Computed values

When Br6 Fe1 In1 V1 (P312) is calculated with r2SCAN (remark: not the ground state; doubtful: the run may have ended in a false, metastable or unconverged electronic or spin state), the magnetic moment per atom is 0.74 μB per atom.

We ran HSE06 on lithium hexahydridoplatinate(IV) (Fm-3m) (+3.6% (001) biaxial strain) and found that its calculated band gap is 3.88 eV.